DFT results

## anatase HfO2 [I41/amd]
GGA-PBEsol results
density: 8.467 g/cm³
mean distance to the nearest neighbour: 2.048 Å
lattice constant a: 3.973 Å
lattice constant c: 10.46 Å
mean distance from Hf to its 6 nearest neighbours: 2.071 Å
experiment: HfO2 (phase not stated): density = 10.108 g/cm³ (X-ray diffraction)

## ordered Sn0.25Si0.5Ge0.25O2 [P-4m2], 1/1 superlattice
GGA-PBEsol results
remark: doubtful
hole mass (harmonic mean over directions): 2.574 m_e

## B2 Co1 Ni1 [Amm2]
GGA-PBE results
remark: doubtful: it includes the strain energy of another functional's geometry
formation energy: -0.26 eV/atom

## Pd1 Rh1 [P4/mmm], 1/1 superlattice
GGA-PBE results
volume: 14.7 Å³/atom